crystal	case	functional	remark	segregation energy from the film's middle (negative if favorable) [eV per Mg]
slab model of the monoclinic HfO$_{2}$ ($\bar{1}$11) surface (P21/c, free-standing, 6 cation layers)	adsorbate-free, 1 Mg substituted for Hf and 1 O removed per 44 Å² cell, Mg at surface cation sites	LDA on r2SCAN+rVV10 geometries	the same calculation in r2SCAN+rVV10 missed its lab check	-1.871